Ga2ScAl3B2N8 (No. 8) by rev-vdW-DF2 (remark: doubtful) → hole effective mass mh* harmonically averaged over directions 1.119 m₀
Ge3SSeTe (No. 8) by SCAN (remark: doubtful: it includes the strain energy of another functional's geometry) → E_f -0.13 eV/atom
Ag2LiCl2Br (No. 156), (11-20) face, 3.8 Å film by PBEsol → electron affinity χ 3.65 eV
C (No. 166), freestanding sheet, 3 layers by rev-vdW-DF2 → cleaving energy 0.37 J m⁻²
GaAl2P3 (No. 44), (010) face, 11.7 Å film by LDA → specific surface energy 1.12 J m⁻²
Ga3As2Sb (No. 5), (100) face, 6.2 Å film by PET-OMAD-S (machine-learned potential) → specific surface energy 0.57 J m⁻²
zincblende Si0.5Ge0.5, (110) face, 7.9 Å film, hydrogen-capped by HSE06 → valence band maximum below the vacuum level 5.05 eV
BAl5N6 (No. 146), neutral B vacancy, 48-atom cell by r²SCAN → total magnetic moment per cell 3 Bohr magnetons, largest on-site spin moment 0.453 Bohr magnetons
SnGeSSe (No. 11) by rev-vdW-DF2 → hole effective mass mh* harmonically averaged over directions 0.278 m₀
In3PAsSb (Cm) by r²SCAN → min. internuclear distance 2.563 Å
TaSnSe4 (No. 10), freestanding sheet, 2 layers by optB86b-vdW → E_vac − EF 5.47 eV
LaIrGe3 (No. 107), Sb-for-Ge substitution (5-fold site), 1 in 15 by rev-vdW-DF2 → electronic density of states near the Fermi level (within about 0.4 eV) 0.324 states/eV per atom
Nb5W3Se8S8 (No. 1) by PBE+D3(BJ) → atomic volume 19.6 Å³ per atom
Ni2CuAu5 (No. 10) by EAM (force field) → atomic volume 15.1 Å³ per atom
ordered Hf0.5Ti0.5O2 (No. 13), (001) face, 5.1 Å film by PET-MAD-S 1.6 (machine-learned potential) → specific surface energy 1.32 J m⁻²
Pt3Se4S2, freestanding sheet by GFN1-xTB (tight binding) (remark: doubtful: the cell and its end members may not have kept one structure) → enthalpy of mixing from the two-dimensional end members PtSe2 and PtS2 of the same structure type -9.135 meV atom⁻¹